DFT results

At the hybrid DFT (HSE06) level, an N vacancy with added 2 H near the interface of Si3N4 on the polar faces of GaN (6.0 Å into the GaN from interface 2, the N face, (000-1), of GaN against Si3N4) (remark: one site in one model; this method missed its lab check) shows an isotropic Ga-69 hyperfine coupling of the atom with the most spin (charge state 0) of 898.4 MHz.
According to DFT (PBEsol), B diffusion along the (112̄2)[11̄00] symmetric tilt grain boundary in hcp Ru (remark: the same calculation in r2SCAN missed its lab check) has an activation energy including any defect formation (along [1-100]) of 3.11 eV, an activation energy including any defect formation (along [11-2-3]) of 2.39 eV, an activation energy in the easiest direction minus the bulk's of 0.58 eV and an activation energy in the easiest direction minus the bulk's, plus the segregation energy of -1.04 eV.
According to r²SCAN on r²SCAN+rVV10 geometries, a C atom (in C4H10O2Sb; bonded to 3 H and C; one of 2 alike) of the adsorbed product of the step O-H* + Sb(OEt)3 → O-Sb(OEt)2* + EtOH on (101) face of alpha-cristobalite SiO₂ carrying 4.9 hydroxyls per square nanometre as single silanols (coverage 0.61 per nm²) (remark: the product may have lower forms; less sure, as electrons probably drifted into a level that the hole pulls down) has a Bader charge of C (with the core hole, counting its charge) of -1.09 e and an adsorbate's gain of Bader electrons with the core hole (which overstates the charge transfer) of 0.06.
According to r²SCAN+rVV10, Ag_1 on W(100) (remark: this method missed its lab check on metal adatoms; the program warned about an electronic state; the slab's magnetism may be an artefact) has an adsorption energy from the free atom (negative if bound) of -3.457 eV.
At the r²SCAN with half a core hole level, an O atom (neighbours Ga at 1.85 Å (which has 4 O), Ga at 1.91 Å (3 O), Zn at 1.94 Å (4 O); 3.21 Å from the defect) at an O vacancy (charge 0; the missing O was bonded to 3 Ga; nearest metals Ga at 1.4 Å, Ga at 1.7 Å, Ga at 2.4 Å, Zn at 3.4 Å and Zn at 3.7 Å) in gallium zinc oxide (amorphous, 1 Ga per 2 Zn) (1 eV broadening, energy scale calibrated to ZnO's measured peak) (remark: such values missed their lab check; a learned potential made the glass; includes a lasting rearrangement of the glass) shows an onset of the O K-edge absorption (where the cross-section reaches 0.25 Mb) of 532.51 eV, a centroid of the O K-edge absorption (over 528 to 548 eV) of 538.96 eV and a peak energy of the O K-edge absorption (the only peak) of 536.3 eV.
According to DFT (r2SCAN), a Hfᵢ center in rutile SnO₂ (P4₂/mnm) (in the lowest form on its migration path) (remark: not checked against measurements) has a relaxation volume (charge +4, Fermi level at the valence band top) of 17.0 Å³ and a relaxation volume (charge +4, Fermi level at the conduction band bottom) of 51.3 Å³.
According to transition-state theory on r²SCAN+rVV10, the reaction Si-C + HBr → Si-Br + H-C of one molecule with one Si-C bond in hydrogenated amorphous silicon carbide (SiC:H) with 42% H (modelled as Si40C44H60) (at one 1.88 Å bond picked for a low transition state, with the attacked Si bonded to 3 C and 1 Si, and the leaving C to 2 H and 2 Si at angles of 111°, 111° and 112° to the bond) (remark: not checked against measurements; the glass is a bond-switching model; no tunnelling or back reaction) has a log10 of the prefactor in s⁻¹ (including the zero-point term, 25 °C) of 13.4, a log10 of the rate constant in s⁻¹ (once the molecule is beside the bond, 400 °C) of 6.9, a log10 of the rate per bond in s⁻¹ (in equilibrium with the gas at 1 bar, 400 °C) of 1.5, a log10 of the prefactor in s⁻¹ (including the zero-point term, 400 °C) of 13.1, a log10 of the rate constant in s⁻¹ (once the molecule is beside the bond, 900 °C) of 9.4 and a log10 of the rate per bond in s⁻¹ (in equilibrium with the gas at 1 bar, 900 °C) of 3.4.
At the r²SCAN on HSE06 geometries level, a B_N center in c-BN (charge +1, spin 1/2, about Cs symmetry, nucleus: B with 3 B at 1.60 to 1.73 Å, part of the defect and with the most spin) (remark: the ground state is unsure; the sign means little, as η is near 1) shows a quadrupole coupling eQVzz/h of ¹¹B of -5.61 MHz.
According to rev-vdW-DF2, O elimination from adsorbed MoO₂(acac)2, giving MoO(acac)2* and O*, on Mo(321) at an Al precoverage of 5.4 nm⁻² (1.67 nm² cell, acac: acetylacetonate) has a Mo-O distance in the transition state (breaking bond) of 2.96 Å, a magnitude of the transition state's imaginary frequency (rigid slab) of 163 cm-1, a net Bader charge on the adsorbate in the transition state of -3.75 e and a zero-point correction to the forward barrier of 0.00 eV.
According to HSE06 ΔSCF on r²SCAN+rVV10 geometries, a surface Y atom (bonded to 6 O, and to O of the adsorbate; 1.5 Å below the adsorbate-free surface's top heavy atom; one of 2 alike) beside reacted HCOOH (split into CHO2 (on Y) and H (on O)) on hydroxylated bixbyite Y₂O₃(111) substrate with 3.1 × 10¹⁴ bridging OH groups/cm² (coverage 0.52 per nm²) (remark: its lab check passed, but had no case like this; its calibration, in a metal, may not carry over; other products may be lower; less sure for a transition metal in a compound) has a core-level Y 3d5/2 binding energy (from the vacuum level of the adsorbate-free surface, calibrated to one measured line) of 160.56 eV.
At the ωB97M-V/SMD//B3LYP-D4 with 12 explicit outer waters level, the aqueous half-reaction [SbF4(OH)2]⁻ + 2 H⁺ + 2 e⁻ ⇌ [SbF4(H2O)]⁻ + H2O (remark: the method's mean absolute error on like measurements is 0.19 V) shows a standard reduction potential vs SHE of 0.60 V.
According to hybrid DFT (HSE06), a Ga_Zr center in m-ZrO₂ (charge +2, spin 3/2, about C1 symmetry, nucleus: O with 3 Zr at 2.18 to 2.24 Å, 2.62 Å from the atom with the most spin) (remark: a lower, rearranged state exists) has a net p spin on the atom (in its PAW sphere) of 0.656 electrons.
According to DFT-LDA, vacancy-compensated Al-doped ZnO in the layered hexagonal phase, kept flat, with 8.33% Al and 4.17% vacancies per cation site (stress-free, one quasi-random Zn42Al4O48 cell) has a lattice constant a of 3.360 Å and a lattice constant c of 4.374 Å.
At the DFT (r2SCAN) level, Sc-Mo co-doped m-ZrO₂ (P21/c), 6.25 cat% Sc and 3.12 cat% Mo (stress-free, one quasi-random Zr29Sc2MoO64 cell) (remark: not checked against measurements) shows an energy relative to the polar Pca21 phase of -48.2 meV per formula unit.
According to ωB97M-V//ωB97X-D3(BJ), the gas-phase ion-pair formation e⁻ + Mg(OH)(hfac) → Mg(hfac)⁺ + OH⁻ + e⁻ (hfac: hexafluoroacetylacetonato) (remark: not checked against measurements) has a thermochemical threshold energy at 0 K of 9.81 eV.
At the LAK on r²SCAN geometries level, an O atom (bonded to 2 In and 1 Ga at 1.83 to 2.10 Å) in indium gallium oxide (amorphous, 1 In per 2 Ga) (defect-free, quenched sample 8) (remark: such values missed their lab check; a learned potential made the glass) shows a quadrupole coupling C_Q of ¹⁷O of 5.52 MHz.